Calculated properties

## Ir1 Pt1 (I41/amd, #141), (0 0 1) face, 15.5 Å film
r2SCAN+SOC results
remark: doubtful: it includes the strain energy of another functional's geometry
surface energy γ: 2.5 J m⁻²

## Be2 Mg1 P2 (P-3m1, #164), (11-20) face, 12.7 Å film
GGA-PBEsol results
surface energy γ: 1.0 J m⁻²

## Pd1 Ru5 Zr6 (Immm, #71), (0 0 1) face, 6.9 Å film
r²SCAN results
surface energy γ: 2.2 J m⁻²

## Ba1 La1 Pd2 Sb2 (P-3m1, #164), (11-20) face, 6.8 Å film
r2SCAN+SOC results
remark: doubtful: it includes the strain energy of another functional's geometry
surface energy γ: 1.0 J m⁻²